1. transition state of the gas-phase ligand exchange Ti(N(CH3)2)3Cp + Al(CH3)3 → Ti(N(CH3)2)2(CH3)Cp + Al(N(CH3)2)(CH3)2, along the singlet reaction coordinate: ωB97X-D3(BJ) length of the breaking Ti–N bond 3.22 Å, Ti-N Mayer bond order (breaking bond) 0.10, length of the breaking Al–C bond 2.13 Å, Al-C Mayer bond order (breaking bond) 0.50, d(Ti–C) of the forming bond 2.35 Å, Ti–C Mayer bond order (forming bond) 0.71